Calculations on Sr2Ga2O5 in Pbca with r2SCAN yield a net magnetic moment μ of 0.00 μB/atom.

With r2SCANh, we obtain for wurtzite LiF a net magnetic moment μ of 0.00 μB/atom.

With r2SCAN, we obtain for Sc7Ti2TaN10 in P63/mmc a net magnetic moment μ of 0.00 μB/atom.

Calculations on Hf2N in P42/mnm with r2SCAN yield a net magnetic moment μ of 0.00 μB/atom.

With r2SCAN, we obtain for YNb3O6 in P-62m a net magnetic moment μ of 0.00 μB/atom.

Calculations on LaBi3Ge3Se9S3 in R3c with r2SCAN yield a net magnetic moment μ of 0.00 μB/atom.

With r2SCAN, we obtain for Sc2BiSe in R-3m a net magnetic moment μ of 0.00 μB/atom.

With r2SCAN, we obtain for NiP in P63/mmc a net magnetic moment μ of 0.00 μB/atom.

Calculations on CsInTe2 in I4/mcm with r2SCAN+rVV10 yield a net magnetic moment μ of 0.00 μB/atom.

Calculations on MgAl2 in P63/mmc with r2SCAN yield a net magnetic moment μ of 0.00 μB/atom.

Calculations on ordered CsIn0.5Ga0.5Te2 in Cc with r2SCAN+rVV10 yield a net magnetic moment μ of 0.00 μB/atom.

Calculations on CaPt2AuB in Pmm2 with r2SCAN yield a net magnetic moment μ of 0.00 μB/atom.